Computed values

* La2O3 (Cmc21): r2SCAN, of the electrons alone, at long wavelengths real part of the refractive index 2.105, birefringence 0.023 [experiment: La2O3 (P-3m1): refractive index 1.89 (at 2000 nm)]
* BAsO4 (P-43n): r2SCAN, of the electrons alone, at long wavelengths real part of the refractive index 1.563, birefringence 0.000 [experiment: BAsO4 (tetragonal, I-4): refractive index 1.68 (at 589 nm)]
* CdTl2SiTe4 (I-42m): PBEsol, of the electrons alone real part of the refractive index 3.737, birefringence 0.025
* jadeite (AlNaSi2O6): r2SCAN, of the electrons alone, at long wavelengths real part of the refractive index 1.652, birefringence 0.015 [experiment: refractive index 1.66 (jadeite, at 589 nm, mean value), size of the birefringence 0.013 (jadeite, at 589 nm)]
* NaAsSe2 (Cc): r2SCAN, of the electrons alone, at long wavelengths real part of the refractive index 2.453, birefringence 0.457
* NaBO2 (P6_3/m): r2SCAN, of the electrons alone, at long wavelengths real part of the refractive index 1.458, birefringence 0.123 [experiment: NaBO2 (R-3c): refractive index 1.57 (at 589 nm, middle principal value)]
* rhombohedral LaOF: r2SCAN, of the electrons alone, at long wavelengths real part of the refractive index 1.770, birefringence 0.173
* Ag2RaS2 (P-3m1): r2SCAN, of the electrons alone real part of the refractive index 2.545, birefringence 0.043
* Bi3LiO4Br2 (Amm2): r2SCAN, of the electrons alone real part of the refractive index 2.276, birefringence 0.181
* benitoite-type TiBaGe3O9: r2SCAN, of the electrons alone, at long wavelengths real part of the refractive index 1.849, birefringence 0.073 [experiment: TiBaGe3O9 (hexagonal, benitoite-like superstructure): refractive index 1.886 (single crystal, at 589 nm, along c, 298 K, quenched)]
* Mo2AlLiO8 (P2): r2SCAN, of the electrons alone, at long wavelengths real part of the refractive index 2.221, birefringence 0.297
* Na2Sr2Ti4VSi2O20P (C2): r2SCAN, of the electrons alone, at long wavelengths real part of the refractive index 2.022, birefringence 0.268
* Ti2NdLiO6 (Pbcm): r2SCAN, of the electrons alone, at long wavelengths real part of the refractive index 2.331, birefringence 0.074
* Re2WSe4 (P-1): r2SCAN, of the electrons alone, at long wavelengths real part of the refractive index 3.364, birefringence 0.203
* BiCs3Br6 (P4_2/m): r2SCAN, of the electrons alone, at long wavelengths real part of the refractive index 1.807, birefringence 0.003
* thenardite (Na2SO4): r2SCAN, of the electrons alone, at long wavelengths real part of the refractive index 1.480, birefringence 0.015 [experiment: refractive index 1.484 (orthorhombic), size of the birefringence 0.013 (thenardite)]
* LaB2N3 (Cmc2_1): r2SCAN, of the electrons alone, at long wavelengths real part of the refractive index 2.375, birefringence 0.157
* γ-TeO2: r2SCAN, of the electrons alone, at long wavelengths real part of the refractive index 2.140, birefringence 0.113 [experiment: TeO2 (amorphous): refractive index 2.2 (at 589 nm); TeO2 (tellurite, Pbca): size of the birefringence 0.35 (single crystal, at 671 nm)]
* NaNO3 (Cc): PBEsol, of the electrons alone real part of the refractive index 1.474, birefringence 0.183 [experiment: NaNO3 (nitratine, R-3c): refractive index 1.5 (at 589 nm, mean refractive index); NaNO3 (soda-niter, R-3c): size of the birefringence 0.251 (single crystal, at 589 nm)]
* geikielite (MgTiO3) (R-3): r2SCAN, of the electrons alone, at long wavelengths real part of the refractive index 2.093, birefringence 0.271 [experiment: refractive index 2.19 (geikielite (hexagonal), mean index)]
* AgCsO (I4/mmm): r2SCAN, of the electrons alone real part of the refractive index 1.915, birefringence 0.186
* VBe2O3F3 (I2_12_12_1): r2SCAN, of the electrons alone, at long wavelengths real part of the refractive index 1.540, birefringence 0.079
* BiLiSe2 (R-3m): PBEsol, of the electrons alone, at long wavelengths real part of the refractive index 3.575, birefringence 0.549
* Tl2Te3 (Pnma): r2SCAN, of the electrons alone, at long wavelengths real part of the refractive index 4.409, birefringence 1.393
* CsZnF3 (Pm-3m): r2SCAN, of the electrons alone, at long wavelengths real part of the refractive index 1.625, birefringence 0.000
* VO2F (Cc): r2SCAN, of the electrons alone, at long wavelengths real part of the refractive index 2.185, birefringence 0.481
* cubic perovskite HgCsF3: r2SCAN, of the electrons alone, at long wavelengths real part of the refractive index 1.718, birefringence 0.000
* CaGeN2 (I-42d): r2SCAN, of the electrons alone, at long wavelengths real part of the refractive index 2.278, birefringence 0.071
* Zn4NaAs3 (R-3m): r2SCAN, of the electrons alone, at long wavelengths real part of the refractive index 3.472, birefringence 0.654
* Cs6HTe2F (Fm-3m): r2SCAN, of the electrons alone real part of the refractive index 1.953, birefringence 0.000
* GaScO3 (R3m): r2SCAN, of the electrons alone, at long wavelengths real part of the refractive index 2.035, birefringence 0.060
* Re2Mo3Cs4O18 (C2/c): r2SCAN, of the electrons alone, at long wavelengths real part of the refractive index 1.654, birefringence 0.050